Computed values

rMS-RPBEl run on BaSnO3 (space group R-3), (11-20) face, 11.4 Å film finished: E_vac − E_VBM = 5.39 eV; vs measured: BaSnO3 (Pm-3m): ionisation energy = 7.01 eV
TASK run on Zn3Ga2Si3N8 (space group Cmm2), neutral Zn on the Ga site (Zn_Ga) (next to 2 N), 32-atom cell (remark: doubtful) finished: cell spin magnetic moment = 0.333 Bohr magnetons, highest spin moment of any atom = 0.131 Bohr magnetons